Simulation summary

Zn2AuSbO6 [C2/m] was studied in r2SCAN+rVV10, where its enthalpy of formation equals -1.18 eV atom⁻¹.
CaTiAs2 [R-3m] was studied in r²SCAN, where its density ρ equals 4.66 g/cm³, its E_coh equals 4.31 eV atom⁻¹ and its total DOS at the Fermi energy equals 0.202 per eV per atom.
In experiments on AlF3 (R-3c), the band gap is 11.0 eV (approximate value). aluminium trifluoride [I4132] was studied in HSE, where its theoretical Eg equals 10.35 eV.
The (11-21) face of Ti3Fe3GaGe2 [P-62m] was studied in r²SCAN, where its specific surface energy equals 1.89 J m-2.
The (20-21) face of NaAu3Sn4 [P63mc] was studied in r²SCAN (remark: perhaps lowered by a distortion), where its specific surface energy equals 0.54 J m-2.
Within r²SCAN, Ge3Se4 [P-3] is found to have an enthalpy of formation of -0.27 eV atom⁻¹.
Within r2SCAN+U, Zn4Fe19O32 [Cm] is found to have an average volume per atom of 10.9 A^3/atom.
ZnSbCl7 [C2] was studied in r2SCAN+rVV10, where its enthalpy of formation equals -1.06 eV atom⁻¹.
Within r2SCAN+U, Ti2Ge2O5 [P21] (remark: the magnetic order is undecided) is found to have a magnetic moment per atom of 0.03 μB/atom.
Within r2SCAN+rVV10, VAu5BeSb3 [Cm] is found to have an enthalpy of formation of -0.06 eV atom⁻¹.
Within r2SCAN+rVV10, Zr2OSe3 [Pnma] is found to have an average volume per atom of 20.5 A^3/atom.
The (100) face of LuYCo2C2 [P42/mcm] was studied in r²SCAN, where its specific surface energy equals 2.42 J m-2.
Within r²SCAN, MnCoGa6 [Cmmm] is found to have an average volume per atom of 15.9 A^3/atom.
delafossite copper indium oxide [R-3m] was studied in r2SCAN+U+rVV10, where its modulus of elasticity in shear equals 38 GPa and its Young modulus equals 104 GPa.
LaCoHf2N4 [Cmcm] was studied in r²SCAN (remark: the magnetic order is undecided), where its maximum on-site magnetic moment equals 1.69 Bohr magnetons, its saturation magnetization equals 0.23 T, its modulus of the electron spin polarization P(EF) equals 79 % and its E(lowest non-FM order) − E(FM) equals 4 meV per magnetic atom.
Within r²SCAN, MgGa2GeN4 [I-42m] is found to have a magnetic moment per atom of 0.00 μB/atom.